Computed values

Sc2AuAg3 [P4mm, tetragonal] | HSE12 | density of electronic states g(E) within roughly 0.4 eV on either side of the Fermi level: 0.283 states/eV per atom